triclinic Ge3 Mg6 Si1 Y4 in P1, No. 1 / r²SCAN / energy of formation: -0.5 eV per atom
BaCu2GaS4 in I-42m, (100) surface, 12.7 Å film / r²SCAN / density of states within about 0.2 eV of the Fermi level: 0.748 states/eV per atom
tetragonal Co1 Ga6 La1 in P4/mmm, No. 123 / r²SCAN / lattice constant a: 4.223 Å / lattice constant c: 8.027 Å
tetragonal Ag1 Ca2 In1 Se4 in I4̄2m, No. 121 / N12 / mean electron mass: 0.22 electron masses
cubic Ca2 Rh1 in Fm3̄m, No. 225, (111) surface, 3.9 Å thin film / HSE06 / density of states within about 0.2 eV of the Fermi level: 0.620 states/eV per atom
rhombohedral Al2 Cu3 in R3̄m, No. 166, (101̄1) surface, 4.7 Å thin film / PBEsol / work function: 4.3 eV
monoclinic Au6 Cr1 Pd2 in C2/m, No. 12, (010) surface, 6.0 Å thin film / PBEsol (remark: not the ground state; doubtful) / spin polarisation near the Fermi level: 42.66 %
InGaSe2 in Pmm2, sheet, 1 layer / LDA (remark: doubtful: it includes the strain energy of another functional's geometry) / energy of formation: -0.5 eV per atom